Compound; Symmetry; System; Theory; Remark; Result
MgO; Fm-3m; Sc-B pair (Sc_Mg–B_Mg), lowest-energy structure taken separately for each charge; r2SCAN meta-GGA; "the supercell may bias an open shell's anisotropy; not checked against measurements"; "lowest (most negative or least positive) strain derivative of the formation energy among defect orientations, (001) biaxial tension, charge state +1, Fermi level at the valence band maximum -91 meV/%; upper bound over defect orientations of the formation energy change per unit tensile biaxial strain in the (001) plane, charge +1, Fermi level at VBM -71 meV/%; minimum ∂E_form/∂ε over orientations, uniaxial tension along [110] with lateral relaxation, charge state +1, Fermi level at E_v -75 meV/%; max. dE_f/dε over orientations (uniaxial stress ∥ [110], tensile ε > 0, q = +1, E_F = E_VBM) -11 meV/%"
gas-phase silylation WH2Cp2 + SiHCl3 → WH(SiCl3)Cp2 + H2; -; -; r2SCAN-D4//ωB97X-D3(BJ); not checked against measurements; ΔH of reaction at 298 K -61.5 kJ mol⁻¹
P-substituted CdTe (F-43m, 6.25% P occupancy on the Te site, 9.0×10²⁰ cm⁻³); -; periodic impurity array (q = 0), undoped r2SCAN+rVV10 latt. params., w/o SOC; LAK on r2SCAN geometries; the same calculation in HSE06 missed its lab check; "increase in the optical gap ΔE_g,opt (undoped host, rigid bands, equal hole density) 0.373 eV; optical mass m_opt of the pristine host in the rigid-band approximation (RBA) at equivalent hole doping 0.643 m₀; unscreened plasma frequency ħω_p (rigid-band model of the undoped host, same hole density) 1.39 eV"
hydroxylated hexagonal La2O3(0001), with 10.0 OH per nm²; -; "band of the La-O stretch of OH bonded to two La and Mo (mixed with the antisymmetric La-O stretch of O bonded to three La and Mo; one mode per cell) at the reacting site after the step O-H* + MoO2Cl2 → O-MoO2Cl* + HCl, 1.2 nm² cell"; DFT (PBEsol); "not checked against measurements; one of several forms of this termination; the product may have lower forms"; I_IR per cell (E ⊥ surface) 6.7 km/mol
amorphous In-Ga oxide (In:Ga = 1:5); -; "O atom (neighbours Ga at 1.92 Å (which has 5 O), In at 2.05 Å (6 O), In at 2.08 Å (6 O); H at 2.19 Å; 2.19 Å from the defect) at interstitial H (charge -1; as H on metal; nearest metals Ga at 1.5 Å, In at 2.3 Å, Ga at 2.3 Å, Ga at 3.5 Å and Ga at 3.5 Å)"; LAK on r2SCAN geometries; "such values missed their lab check; a learned potential made the glass; usually not the lowest form at this charge; includes a lasting rearrangement of the glass"; "¹⁷O quadrupolar coupling constant C_Q 4.83 MHz; electric-field-gradient (EFG) asymmetry η 0.44"
Al in place of Mo at the MoSi2(110) (tetragonal) / TiN(111) (Ti-terminated) coincidence interface; -; solute occupying the most open Mo site, one per 0.71 nm², surface cells matched 4:9, rotated by 0.1°, TiN strained 0.9% and 0.6%; r2SCAN meta-GGA; "not checked against measurements; an idealized interface, with no sites tried inside the TiN"; bulk-to-segregation-site energy difference for the solute, substitutional in bulk MoSi2 as reference (negative = exothermic segregation) -2.09 eV
reaction Ru(acac)3(g) + 2 CH3OH(g) → Ru(s) + Hacac(g) + 9/2 CH3CHO(g) + 3/2 CH2CO(g); -; Hacac: acetylacetone (enol), acac: acetylacetonate; RPBE//rev-vdW-DF2; this method missed its lab check, putting depositions too far uphill; "reaction energy (electronic) 1.66 eV; reaction free energy at 200 °C with each gas at 1 bar -2.32 eV; reaction free energy at 300 °C with each gas at 1 bar -3.04 eV; reaction free energy at 400 °C with each gas at 1 bar -3.75 eV"
hydroxylated (-111) surface of monoclinic HfO2 with 2.3 terminal and 2.3 bridging OH groups per nm²; -; "Br atom (in Br3Si; bonded to Si, and to Hf of the surface; one of 2 alike) of reacted SiBr4 (split into Br3Si (on Hf and O) and Br (on Hf)), adsorbed at an areal density of 0.76/nm²"; r2SCAN+rVV10; other products may be lower; "Br–Si bond length 2.32 angstrom; bond length between adsorbate Br and surface Hf 2.88 angstrom; height relative to the topmost heavy atom of the surface before adsorption 1.0 angstrom"
Ga2O3 in the amorphous phase; -; O atom (bonded to 3 Ga at 1.87 to 1.94 Å), sample 6, generated by quenching, no defect introduced; r2SCAN meta-GGA; "such values missed their lab check; a learned potential made the glass"; "¹⁷O quadrupolar coupling constant C_Q 6.31 MHz; electric-field-gradient (EFG) asymmetry η 0.00"
wurtzite AlN; P63mc; Y on Al's site next to a vacancy of N, charge +2, spin 1/2, about Cs symmetry, nucleus: Al with 4 N at 1.88 to 1.94 Å, 2.95 Å from the atom with the most spin, mean of 2 alike; r2SCAN on HSE06 geometries; "rough, as it's sensitive to the k-mesh; the isotropic part lacks core polarization"; "isotropic hyperfine parameter a for ²⁷Al 12.9 MHz; ²⁷Al dipolar hyperfine coupling b (A_∥ = a_iso + 2b) 0.64 MHz"
reaction of the NH2O⁻ anion with SiH(GeH3)2–GeH3 (model compound for SiGe) that cleaves the Si–Ge linkage in water; -; 3 added explicit waters, c(etchant) = 1 mol/L, along the associative path; ωB97M-V/C-PCM//B3LYP-D4; this method missed its lab check; "ΔG of the reactant complex vs. separated reactants (25 °C) 40.6 kJ mol⁻¹; Gibbs free energy of the first intermediate (adduct) relative to the separated reactants at 25 °C -5.2 kJ mol⁻¹; relative free energy of the bond-cleaved second intermediate bearing a new group on its center (25 °C, sum of isolated reactants set to zero) 7.2 kJ mol⁻¹; free energy of the third activated complex (H transfer) relative to the sum of the individual reactant free energies at 25 °C 51.3 kJ mol⁻¹; ΔG_PC relative to isolated reactants (T = 25 °C) -53.6 kJ mol⁻¹"
a-GaZnO (Ga:Zn = 2:1); -; "Ga atom (neighbours O at 1.84, 1.88 and 1.94 Å; H at 1.60 Å; nearest metal Ga at 2.86 Å; 1.6 Å from the defect) at an O vacancy holding two H (charge 0; as two H on metals; the missing O was bonded to 2 Ga and 1 Zn; nearest metals Ga at 2.0 Å, Zn at 2.0 Å, Ga at 2.3 Å, Ga at 3.2 Å and Ga at 3.2 Å)"; LAK on r2SCAN geometries; "such values missed their lab check; a learned potential made the glass"; "C_Q(⁷¹Ga) -16.8 MHz; electric-field-gradient (EFG) asymmetry η 0.55"
clean Si(001)-2×1 at an in-plane strain of −1.5%; -; neutral S atom on Si's site, 2.29 nm² surface cell; r2SCAN+rVV10; "this method missed its lab check; may include the trapping of the dopant's carrier"; "segregation energy from layer 9 to the surface layer, negative if favorable -3.18 eV; segregation energy to the 2nd atomic layer from the 9th (negative = energetically favored) -1.30 eV; E_seg(9→3), inter-row site, negative = favourable -0.20 eV"
third transition state in the aqueous cleavage of the Hf-N bond of Hf(OH)3-NH2 (a cluster model of the oxidised surface of a nitride of Hf) by H2O2 (keeping its O-O bond); -; "3 further explicit waters, etchant at 1 mol/L, a path on which the metal first binds the new group; at this point: 2 H transfers"; B3LYP-D4/C-PCM; -; "internuclear distance of the scissile Hf–N bond to the leaving group 2.394 angstrom; magnitude of the imaginary vibrational frequency 1184 cm⁻¹"
amorphous multicomponent oxide with In, Ga and Zn cations in a mole ratio of 1:3:6; -; "O atom (bonded to 2 Ga and 1 Zn; 2.80 Å from the defect) at an O vacancy holding one H (charge -1; as H on metal; the missing O was bonded to 1 Ga and 3 Zn; nearest metals Zn at 1.7 Å, Ga at 1.8 Å, Zn at 2.1 Å, Zn at 2.1 Å and Ga at 3.4 Å)"; r2SCAN meta-GGA; "such values missed their lab check; a learned potential made the glass; it may ionize in a larger cell; metals trap two of the electrons, and in HSE06 such forms are almost never as stable as charge +1"; "¹⁷O quadrupolar coupling constant C_Q 5.23 MHz; electric-field-gradient (EFG) asymmetry η 0.29"
ordered InAs0.25P0.75; P-43m; Te substitutional on P (Te_P), alloy with an ordered atomic arrangement; DD-RSH-CAM + a hydrogenic model with r2SCAN's band mass; this method missed its lab check; "(+1/0) defect level above the top of the valence band 1.18 eV; (+1/0) defect level below the bottom of the conduction band 0.00 eV"